Calculated properties

Mo(110), with half a layer of O in threefold hollows (2×1), surface Mo atom (bonded to O and 10 Mo, and to C of the adsorbate; 1.1 Å below the adsorbate-free surface's top heavy atom; one of 2 alike) beside reacted HfCp2Me2 (split into C11H13Hf (on O) and CH3 (on Mo)), coverage 0.89 per nm² by PBEsol ΔSCF on r2SCAN+rVV10 geometries (remark: its lab check passed, but had no case like this; other products may be lower) → Mo 3d5/2 core-level binding energy relative to EF (calibrated against one experimental peak) 228.09 eV, XPS chemical shift of Mo 3d5/2 from the substrate component 0.19 eV